Calculated properties

Within DFT-HSE06, the (11-20) surface of CaZnOS (space group P63mc) (7.5 Å film) is found to have a valence band maximum below the vacuum level of 6.0 eV.